We ran HSE06 ΔSCF on r²SCAN geometries on an In atom (neighbours O at 2.10, 2.13, 2.19, 2.26 and 2.55 Å; H at 1.78 Å; nearest metal Ga at 3.01 Å; 1.78 Å from the defect) at an O vacancy holding two H (charge 0; as two H on metals; the missing O was bonded to 2 In and 1 Ga; nearest metals Ga at 1.8 Å, In at 2.3 Å, Zn at 2.8 Å, In at 2.9 Å and Zn at 3.5 Å) in amorphous InGaZnO4 (cooled at 270 K/ps) (remark: not checked against measurements; a learned potential made the glass; includes a lasting rearrangement of the glass) and found that its In 3d core-level binding energy shift relative to the In average in the defect-free film is 0.03 eV.